Simulation summary

With PBEsol on HSE06 geometries, we obtain for the Ta<sub>Hf</sub> defect in ferroelectric orthorhombic HfO<sub>2</sub> (charge 0, spin 1/2, about C1 symmetry, nucleus: Hf with 7 O at 2.04 to 2.26 Å, 3.38 Å from the atom with the most spin) (remark: hardly checked against measurements for such a metal; the electron may be partly the host's own; the isotropic part lacks core polarization) an isotropic hyperfine coupling constant of ¹⁷⁷Hf of 13.0 MHz and a ¹⁷⁷Hf anisotropic hyperfine parameter b (A∥ = a + 2b) of -0.52 MHz.